According to DFT-HSE06, interstitial Ir in diamond cubic Si (space group Fd-3m) (charge 0, spin 1/2, about Cs symmetry, nucleus: Ir with 6 Si at 2.33 to 2.44 Å, part of the defect, 2.33 Å from the atom with the most spin) has a spin-up minus spin-down electron count in the atom's Voronoi cell of 0.191 electrons and an atomic d spin population ρd (PAW sphere) of 0.200 electrons.